Simulation summary

| compound | case | theory | remark | log10 of the relative uptake rate on Ru(0001) versus Si2N2O at 250 °C | log10 of the relative uptake rate on Ru(0001) versus Si2N2O at 350 °C |
|---|---|---|---|---|---|
| bare Ru(0001) versus amorphous Si2N2O with 1.7 NH2, 3.4 OH and 3.4 NH per nm² | initial uptake of bis(cyclopentadienyl)ruthenium with no inhibitor, precursor partial pressure 10 Pa | transition-state theory on r²SCAN+rVV10 (no better than guessing on published processes) | this method missed its lab check on sticking probabilities; first steps on ideal surfaces, not a film's selectivity; one patch of a glass that a learned potential made; the slab has a lower form; this approach missed its lab check on selectivity; uptake on Ru(0001) may be too high | 21.0 | 17.4 |